We ran r2SCAN ΔSCF on r2SCAN+rVV10 geometries on a surface As atom (bonded to 3 Ga, and to W of the adsorbate; 0.3 Å below the adsorbate-free surface's top heavy atom) beside the adsorbed product of the step WF6 → WF5* + F* on clean GaAs(110) (adsorbed at an areal density of 0.74/nm²) (remark: its lab check passed, but had no case like this; the product may have lower forms) and found that its initial-state part of BE(As 3d5/2) − BE(substrate As 3d5/2) is 0.13 eV.